## wurtzite-structure GaN with 33.3% of its cation sites occupied by Lu, zero pressure, one Ga<sub>32</sub>Lu<sub>16</sub>N<sub>48</sub> SQS
r²SCAN+rVV10 results
mass per unit volume: 7.680 g/cc
effective polar phonon frequency perpendicular to c: 511 cm^-1
effective polar phonon frequency along c: 441 cm^-1

## conversion of [Si(OH)<sub>4</sub>] to [Si(C<sub>2</sub>H<sub>3</sub>O<sub>2</sub>)(OH)<sub>3</sub>] in water with uptake of C<sub>2</sub>H<sub>4</sub>O<sub>2</sub> and release of H<sub>2</sub>O, ligand, in any protonation state: acetate
ωB97M-V/SMD//B3LYP-D4 with 12 explicit outer waters results
remark: not checked against measurements, and ωB97M-V/SMD's mean absolute error on binding constants is 1.8 log units
log_10 K (25 °C): -2.9
Δ<sub>r</sub>G° at 25 °C: 16.4 kJ mol⁻¹

## Cl_O defect in amorphous InGaZnO<sub>4</sub>, averaged across sites, E<sub>F</sub> at the CBM, relative to half the Cl<sub>2</sub> and half the O<sub>2</sub> energies
HSE06 (relaxed in HSE06) results
remark: a learned potential made the glass; not checked against measurements
formation energy of the defect in the +1 charge state: 1.87 eV

## the gas-phase protolysis RhCp(CO)2 + HCl → RhCl(CO)2 + CpH
r²SCAN-D4//ωB97X-D3(BJ) results
remark: the same calculation in ωB97M-V missed its lab check on transition metals' reaction enthalpies
ΔH<sub>r</sub>(T = 298 K): 98.2 kJ mol⁻¹

## Zr(MeCp)2 adsorbed on Si-terminated ZrSi2(021) (axes c < a < b)
optB88-vdW//rev-vdW-DF2 results
remark: the same calculation in rev-vdW-DF2 missed its lab check
formation energy E<sub>f</sub> with respect to solid zirconium and gaseous CH<sub>4</sub> and H<sub>2</sub>: 8.74 eV

## hydrogenated amorphous silicon carbonitride (SiCN:H) with 21% H (modelled as Si46N32C26H28), one triplet O2 molecule, at one cell's bottleneck, in a ring of 11 Si, 7 C and 4 N atoms, centred 1.83 Å from the nearest atom of the undisturbed glass, closest contact O to H 1.95 Å, at the transition state
r²SCAN+rVV10 results
remark: the glass is a bond-switching model; the search can miss sites where the gas takes an electron or reacts; for the intact gas, which may also react with the glass
highest harmonic normal-mode frequency of the gas species with the glass network fixed: 1590 cm^-1
harmonic vibrational frequency of the guest's 2nd highest mode with the glass atoms frozen: 250 cm^-1
harmonic vibrational frequency of the guest's 3rd highest mode with the glass atoms frozen: 190 cm^-1
4th highest harmonic frequency from the guest-only partial Hessian: 100 cm^-1
5th highest harmonic frequency from the guest-only partial Hessian: 90 cm^-1

## one Zn atom on free-standing pristine monolayer 1T-PtSe2
HSE06+rVV10 on r²SCAN+rVV10 geometries results
remark: not checked against measurements
permeation barrier across the sheet, referenced to the lowest-energy site: 2.03 eV

## polar orthorhombic (Pca21) ZrO<sub>2</sub> with Sc on 6.25% of the cation sites and compensating vacancies on 1.56% of the O sites, +1% biaxially strained (111) film, disorder represented by a single Zr<sub>30</sub>Sc<sub>2</sub>O<sub>63</sub> SQS, concerted polarization flip along the tetragonal pathway
DFT (PBEsol) results
remark: not checked against measurements
ferroelectric switching barrier: 29.0 meV per formula unit
end-point energy difference of the switching path (final minus initial) at fixed dopant arrangement: 5.6 meV per formula unit
P<sub>s</sub> = ΔP/2 along the c axis: 48.0 μC cm⁻²

## α-Al<sub>2</sub>O<sub>3</sub> (space group R-3c), averaged over crystallographic directions
PBEsol (partly with r²SCAN force constants) + Boltzmann transport (3- and 4-phonon and isotope scattering) results
remark: not checked against measurements
κ<sub>ph</sub> at room temperature for a 20 nm phonon-boundary scattering length: 12.7 W/mK
κ<sub>ph</sub> at room temperature for a 100 nm phonon-boundary scattering length: 21.4 W/mK
κ<sub>ph</sub> at room temperature for a 1000 nm phonon-boundary scattering length: 31.2 W/mK

## Si–Ni pair (neutral atoms, isolated), lowest state identified, atoms colliding head-on, vs. initial relative kinetic energy
scalar-relativistic ωB97M-V results
remark: not checked against measurements
minimum internuclear distance at a collision energy of 1 eV: 1.553 Å
minimum internuclear distance at a collision energy of 3 eV: 1.474 Å
minimum internuclear distance at a collision energy of 10 eV: 1.314 Å
minimum internuclear distance at a collision energy of 30 eV: 1.108 Å
minimum internuclear distance at a collision energy of 100 eV: 0.875 Å
minimum internuclear distance at a collision energy of 300 eV: 0.675 Å

## 211 MAX phase AlNb<sub>2</sub>C
LAK results
remark: not checked against measurements
areal ballistic conductance for transport normal to the (0001) plane: 0.251 ×10¹⁵ S/m²
areal ballistic conductance for transport normal to the (10-10) plane: 0.656 ×10¹⁵ S/m²
areal ballistic conductance for transport normal to the (11-20) plane: 0.668 ×10¹⁵ S/m²
areal ballistic conductance for transport normal to the (10-11) plane: 0.649 ×10¹⁵ S/m²
average Sharvin conductance per unit area over all plane orientations: 0.557 ×10¹⁵ S/m²

## the gas-phase reaction TaCl4(NHMe) → TaCl4 + NHMe
a collision-limit estimate on PBE0-D3(BJ) results
remark: not checked against measurements
log10 of an upper bound on the high-pressure rate constant in s⁻¹ at 200 °C: -16.3
log10 of an upper bound on the high-pressure rate constant in s⁻¹ at 300 °C: -10.2
log10 of an upper bound on the high-pressure rate constant in s⁻¹ at 400 °C: -5.9

## Ru(cyclo[C(C(CH3)2)CHCHC(CH3)CHCH])(chd) adsorbed on Ru(10-11), chd: 1,3-cyclohexadiene
rev-vdW-DF2 results
shortest Ru(adsorbate)–Ru(surface) bond length: 2.40 Å
d(C_ads–Ru_surf), shortest: 2.15 Å
d(H_ads–Ru_surf), shortest: 1.96 Å
longest C-C bond length in the adsorbate: 1.54 Å
adsorbate C–H bond length: 1.15 Å
length of the longest Ru-C bond within the adsorbed species: 2.25 Å

## TiBr<sub>4</sub>_ads → TiBr<sub>3</sub>_ads + Br_ads on aluminum-terminated Al<sub>3</sub>Ti(110)
harmonic transition-state theory on rev-vdW-DF2 results
remark: this method missed its lab check on barriers; the program warned about an electronic state; no saddle was found on the path
log10 of the rate constant of the forward reaction in s⁻¹ at 200 °C: 10.8
log10 of the rate constant of the forward reaction in s⁻¹ at 300 °C: 11.4
log10 of the rate constant of the forward reaction in s⁻¹ at 400 °C: 11.9
log10(k<sub>rev</sub>/s⁻¹) at 300 °C, per site at unit coverages: 12.2

## Mo(110) surface with a 1/2 ML (2×1) oxygen overlayer in threefold sites, surface Mo atom (bonded to H, O and 10 Mo; 1.2 Å below the adsorbate-free surface's top heavy atom) beside reacted imidazole (split into C3H3N2 (on Mo) and H (on Mo)), areal coverage of 0.89 per square nanometer
r²SCAN on r²SCAN+rVV10 geometries results
remark: other products may be lower
Mo Bader charge (ground state): 0.46 e
Bader charge of Mo with the core hole (hole charge included): 0.00 e

## clean (110) facet of W, reaction [S]* + Ta(NMe2)5 → NMe2* + [S]Ta(NMe2)4* (Ta(NMe2)5 = pentakis(dimethylamido)tantalum) at a full inhibitor layer of butanethiol (bound by BuSH → C4H9* + S* + ½ H2; 2.7 per nm²), less one molecule per cell,, surface cell area 1.48 nm², p = 10 Pa
transition-state theory on optB88-vdW//r²SCAN+rVV10 results
remark: not checked against measurements; from a constrained structure, not a true saddle; with estimated vibrations
log k (base 10, k in s⁻¹) for the surface reaction from the adsorbed state at 250 °C: 1.0